First-principles data

Within HSE, the Mn$_\text{Ga}$–V$_\text{Ga}$ complex in GaN (gallium mononitride) (charge +1, spin 2, about C1 symmetry) (remark: a state with opposed spins is lower; the ground state is unsure) is found to have a total gallium spin population of 0.06 electrons, a total manganese spin population of 2.19 electrons and a total nitrogen spin population of 1.75 electrons. The Ga$_\text{Zr}$–Si$_\text{Zr}$ complex in monoclinic zirconium(IV) oxide (charge 0, spin 1/2, about C1 symmetry) was studied in r²SCAN on HSE06 geometries (remark: a lower, rearranged state exists), where its total gallium spin population equals 0.00 electrons, its total oxygen spin population equals 1.02 electrons, its total silicon spin population equals -0.01 electrons and its total zirconium spin population equals -0.02 electrons. Within HSE, Ga on Hf's site next to W on Hf's site in HfZrO4 (space group Pc) (polar orthorhombic phase, Hf and Zr in alternate (001) planes, charge -1, spin 1, about C1 symmetry) is found to have a total gallium spin population of 0.01 electrons, a total hafnium spin population of 0.02 electrons, a total oxygen spin population of 0.40 electrons, a total tungsten spin population of 1.51 electrons and a total zirconium spin population of 0.06 electrons. Within PBEsol on HSE06 geometries, the Ti$_\text{Ga}$–Zn$_\text{Ga}$ complex in monoclinic gallium sesquioxide (charge +1, spin 1/2, on the Ga site with 4 O at a mean 1.84 Å and the Ga site with 6 O at a mean 2.00 Å, about C1 symmetry) is found to have a total gallium spin population of -0.02 electrons, a total oxygen spin population of 1.00 electrons, a total titanium spin population of 0.00 electrons and a total zinc spin population of 0.01 electrons. Tc on Ga's site in 3C-GaP (charge -1, spin 1/2, about C3v symmetry) was studied in DD-PBE0 on HSE06 geometries, where its total gallium spin population equals 0.21 electrons, its total phosphorus spin population equals 0.29 electrons and its total technetium spin population equals 0.50 electrons. Within HSE, the Li$_\text{Zn}$–Zn$_\text{Ga}$ complex in InGaZnO$_4$ (indium gallium zinc oxide) (space group P2/m, monoclinic) (Ga and Zn ordered in rows, charge +1, spin 3/2, about C1 symmetry) is found to have a total gallium spin population of -0.04 electrons, a total indium spin population of -0.01 electrons, a total lithium spin population of -0.01 electrons, a total oxygen spin population of 3.03 electrons and a total zinc spin population of 0.03 electrons. Within r²SCAN on HSE06 geometries, the Ga$_\text{Sn}$–In$_\text{Sn}$ complex in rutile tin(IV) oxide (charge -1, spin 1/2, about Cs symmetry) is found to have a total gallium spin population of -0.01 electrons, a total indium spin population of -0.01 electrons, a total oxygen spin population of 1.03 electrons and a total tin spin population of -0.01 electrons.